Calculated properties

Ti2CoCu in Fm-3m by DFT (LDA) -> average DOS within approximately ±0.2 eV of the Fermi level 1.191 states/eV per atom, average electron speed at the Fermi level 2.496 10⁵ m/s
(0 0 1) Rh4InSe8 surface in F-43m, No. 216, 15.8 Å thick layer by r2SCAN+D3(BJ)-ATM -> average DOS within approximately ±0.2 eV of the Fermi level 0.477 states/eV per atom